Task: estimate the r²SCAN+rVV10//rev-vdW-DF2 result for atomic H adsorbed on Ir(111) precovered with 5.6 CO per nm² (1.61 nm² cell) (remark: the same calculation in rev-vdW-DF2 missed its lab check on clean surfaces; the clean surface's cell may differ in width).
Answer: adsorption energy difference from the bare surface (positive if weaker) 0.07 eV

Q: What does r²SCAN+rVV10//rev-vdW-DF2 give for MoI* on O-precovered Mo(110), 8.0 O nm⁻² (1.12 nm² surface supercell) (remark: the same calculation in rev-vdW-DF2 missed its lab check on clean surfaces; the layer rearranges into a higher form than its reference, and a lower one may exist; an adsorbed state may be short-lived)?
A: The adsorption energy difference from the bare surface (positive if weaker) is 1.01 eV.

Task: estimate the RPBE//rev-vdW-DF2 result for HCOOH adsorbed on Rh(111) precovered with 6.0 Cl per nm² (1.01 nm² cell) (remark: the same calculation in rev-vdW-DF2 missed its lab check on clean surfaces; an adsorbed state may be short-lived).
Answer: adsorption energy difference from the bare surface (positive if weaker) 0.21 eV

Task: estimate the RPBE//rev-vdW-DF2 result for RuO4* on H-precovered Ru(0001), 11.8 H nm⁻² (1.02 nm² surface supercell) (remark: the same calculation in rev-vdW-DF2 missed its lab check on clean surfaces; it may split as it lands; an adsorbed state may be short-lived; a ligand has nearly left the adsorbed molecule).
Answer: adsorption energy difference from the bare surface (positive if weaker) 1.19 eV

Q: What does optB88-vdW//rev-vdW-DF2 give for SiH3Cl adsorbed on the O-precovered (12.1 nm⁻²), Si-terminated (112) surface of tetragonal MoSi2 (1.24 nm² surface supercell) (remark: the same calculation in rev-vdW-DF2 missed its lab check on clean surfaces; the surface itself rearranges; the layer has a lower arrangement that the search missed; may include a further rebuilding of the surface; it binds differently on the clean surface)?
A: The adsorption energy difference from the bare surface (positive if weaker) is -0.26 eV.

Task: estimate the optB88-vdW//rev-vdW-DF2 result for atomic H adsorbed on Ru/Si-terminated CsCl-type RuSi(110) precovered with 1.2 dmbd per nm² (1.7 nm² cell, dmbd: 2,3-dimethylbutadiene) (remark: the same calculation in rev-vdW-DF2 missed its lab check on clean surfaces; the clean surface's cell may differ in width).
Answer: adsorption energy difference from the bare surface (positive if weaker) -0.07 eV

Task: estimate the optB88-vdW//rev-vdW-DF2 result for SiHCl3 adsorbed on the Si-terminated C54-TiSi2(111) surface precovered with 8.8 Si atoms/nm² (1.36 nm² surface supercell) (remark: the same calculation in rev-vdW-DF2 missed its lab check on clean surfaces; a pose with a barely broken bond is lower; an adsorbed state may be short-lived).
Answer: adsorption energy difference from the bare surface (positive if weaker) 0.00 eV

Q: What does optB88-vdW//rev-vdW-DF2 give for AlH3(N(CH3)3) adsorbed on Al/Ni-terminated NiAl(110) precovered with 1.8 (Cp) per nm² (1.64 nm² cell) (remark: the same calculation in rev-vdW-DF2 missed its lab check on clean surfaces; the clean surface's cell may differ in width)?
A: The adsorption energy difference from the bare surface (positive if weaker) is 0.04 eV.

Task: estimate the RPBE//rev-vdW-DF2 result for adsorbed Ni(CO)4 on NiSi(111) (mixed Ni/Si termination, 2.6 Si/nm² preadsorbed) (1.16 nm² surface supercell) (remark: the same calculation in rev-vdW-DF2 missed its lab check on clean surfaces; an adsorbed state may be short-lived; it binds differently on the clean surface).
Answer: adsorption energy difference from the bare surface (positive if weaker) -0.30 eV

Task: estimate the rev-vdW-DF2 result for AlH3(N(CH3)3) adsorbed on Al/Sc-terminated Al3Sc(111) precovered with 16.4 Al per nm² (1.16 nm² surface supercell) (remark: this method missed its lab check on clean surfaces; the surface itself rearranges; an adsorbed state may be short-lived; it may split as it lands).
Answer: adsorption energy difference from the bare surface (positive if weaker) 0.25 eV

Q: What does r²SCAN+rVV10//rev-vdW-DF2 give for atomic Co adsorbed on Co/Si-terminated CoSi(100) precovered with 15.4 Si per nm² (1.17 nm² surface supercell) (remark: the same calculation in rev-vdW-DF2 missed its lab check on clean surfaces; the surface itself rearranges; the layer rearranges into a higher form than its reference, and a lower one may exist; the energy of spin polarization is rev-vdW-DF2's; the slab's lower magnetic state isn't used)?
A: The adsorption energy difference from the bare surface (positive if weaker) is -2.60 eV.

Task: estimate the RPBE//rev-vdW-DF2 result for Al(CH3)3 adsorbed on Al-terminated θ-CuAl2(001) precovered with 1.6 acac per nm² (1.83 nm² cell, acac: acetylacetonate) (remark: the same calculation in rev-vdW-DF2 missed its lab check on clean surfaces; the surface itself rearranges; the clean surface's cell may differ in width; it binds differently on the clean surface).
Answer: adsorption energy difference from the bare surface (positive if weaker) 0.28 eV

Task: estimate the RPBE//rev-vdW-DF2 result for Si3H8 adsorbed on the Si-terminated TaSi2(10-12) surface pre-covered by 6.5 I nm⁻² (1.53 nm² surface supercell) (remark: the same calculation in rev-vdW-DF2 missed its lab check on clean surfaces; the surface itself rearranges; an adsorbed state may be short-lived; it may split as it lands; the search may have missed a lower arrangement of the layer; it binds differently on the clean surface).
Answer: adsorption energy difference from the bare surface (positive if weaker) 0.29 eV

Q: What does optB88-vdW//rev-vdW-DF2 give for IrH(PF3)4 adsorbed on Si-terminated IrSi(011) (axes b < a < c) precovered with 5.1 Cl per nm² (1.57 nm² surface supercell) (remark: the same calculation in rev-vdW-DF2 missed its lab check on clean surfaces; it binds differently on the clean surface)?
A: The adsorption energy difference from the bare surface (positive if weaker) is 0.57 eV.

Task: estimate the optB88-vdW//rev-vdW-DF2 result for AlH3(N(CH3)3) adsorbed on Al-terminated Al3Ta(110) precovered with 3.6 N(CH3)2 per nm² (1.4 nm² cell) (remark: the same calculation in rev-vdW-DF2 missed its lab check on clean surfaces; an adsorbed state may be short-lived; it binds differently on the clean surface).
Answer: adsorption energy difference from the bare surface (positive if weaker) 0.85 eV